Crystal; Symmetry; Functional; Result
LiBaSrCuO4; Pmmm; HSE06; average nearest-neighbor distance around Ba (CN = 8) 2.716 Å
ordered Ba0.25Sr0.75C2; C2; r2SCAN; "average nearest-neighbor distance around Ba (CN = 8) 3.008 Å; average nearest-neighbor distance around Sr (CN = 8) 2.881 Å"